compound, space group, system, method, density of states within about 0.2 eV of the Fermi level [states/eV per atom]
LaRhAsF(100) surface, P4/nmm, film thickness 12.0 Å, PBEsol, 0.353